Simulation summary

At the PBEsol level, tetragonal BaZn2AlSn (space group I4mm, no. 107) shows a ΔH_f of -0.34 eV per atom.

According to PBEsol, monoclinic Ta3Nb8 (space group C2/m, no. 12) has a ΔH_f of 0.00 eV per atom.

At the HSE06 level, cubic ordered Na0.75Li0.25TiIrSn (space group P-43m, no. 215) shows a ΔH_f of -0.54 eV per atom.

According to PBEsol, Ag4Cu (space group P4/nmm) has a ΔH_f of 0.04 eV per atom.

At the revTPSS level, CsRbSn2Bi2 (space group Cm) (remark: doubtful: it includes the strain energy of another functional's geometry) shows a ΔH_f of -0.28 eV per atom.

At the r2SCAN level, triclinic ordered Ta0.5Nb0.5As0.75P1.25 (space group P1, no. 1) shows a ΔH_f of -0.68 eV per atom.

At the r2SCAN+D3(BJ)+SOC level, monoclinic AgCdInS3 (space group Cm, no. 8) (remark: doubtful: it includes the strain energy of another functional's geometry) shows a ΔH_f of -0.68 eV per atom.

At the r2SCAN level, In4PSb3 (space group R3m) shows a ΔH_f of -0.23 eV per atom.

At the PET-OMat-S (machine-learned potential) level, monoclinic ordered Ta0.5Nb0.5AsSe (space group C2/c, no. 15) shows a ΔH_f of -0.59 eV per atom.

According to TM, SrAs2S6 (space group P-31m) has a ΔH_f of -0.42 eV per atom.

According to MACE-MPA-0 (machine-learned potential), tetragonal NbV4Pt5 (space group P4/mmm, no. 123) has a ΔH_f of -0.57 eV per atom.

According to r2SCAN, tetragonal Al2SbBi (space group I-42d, no. 122) has a ΔH_f of -0.14 eV per atom.